Simulation summary

Formula, Symmetry, Case, Theory, Remark, Result, experiment
V3B2, P4/mbm, "Pb substituting for V (6-fold site), 1 in 18", DFT-PBEsol, -, energy of substitution 6.9 eV, -
PtTaSe3Te, No. 8, -, rVV10, -, density of electronic states g(E) within roughly 0.4 eV on either side of the Fermi level 0.502 states/eV per atom; shear modulus (VRH average) 18.64 GPa; E_Hill 48.28 GPa; isotropic Poisson ratio (VRH) 0.295, -
Fe4Nb5Si4, No. 87, "neutral Nb antisite on the Si site, supercell size: 26 atoms, reference: pure elements", DFT (LDA), doubtful: it includes the strain energy of another functional's geometry, formation energy E_f 4.1 eV, -
Ba2Si3Ge, No. 44, -, DFT-PBEsol, -, "density of electronic states g(E) within roughly 0.4 eV on either side of the Fermi level 0.510 states/eV per atom; energy of mixing ΔE_mix (reference states: BaSi2 and BaGe2, both in space group P6/mmm) 13.40 meV atom⁻¹", -
NiO2, No. 186, "isolated sheet, 1-layer", HSE06+D3, -, computed band-gap energy 3.1 eV, -
chalcopyrite GaCuTe2, -, -, DFT-HSE06, -, computed largest Eg near the Fermi energy 1.362 eV; computed highest occupied to lowest unoccupied eigenvalue gap 1.362 eV, band gap = 1.23 eV (chalcopyrite)
Ir2RuSi2, No. 164, -, MACE-MPA-0 (machine-learned potential), -, lowest zone-centre optic mode frequency (negative when imaginary) 120.3 1/cm, -
MnAl, -, "(100) film, about 8 Å thick (on the ordered crystal's own axes), with In for the outermost Al", DFT-r2SCAN, -, total magnetic moment per atom 1.7 μB/atom, -
Ge2Si(101) slab, No. 141, "hydrogen-terminated film, 7.7 Å thick", HSE06@PBE, -, VBM depth below vacuum 4.9 eV, -
AlIn4P2As3, No. 8, "neutral missing In atom (site 1 of 4), supercell size: 30 atoms", DFT-PBEsol, "doubtful: the moment doesn't fit the electron count, so bands are partly filled on this k-mesh", total magnetization of the cell 0.552 μB; max. atomic spin moment ms 0.076 μB, -
ZnHg3Se4, No. 121, "neutral missing Hg atom (site 2 of 2), supercell size: 32 atoms, reference: pure elements", PET-MAD-S 1.6+D3(BJ) (machine-learned potential), -, formation energy E_f 1.8 eV, -
Cu9Ag2Ca, No. 12, -, DFT-r2SCAN, -, a 8.572 angstrom; unit-cell parameter b 4.949 angstrom; unit-cell parameter c 8.425 angstrom, -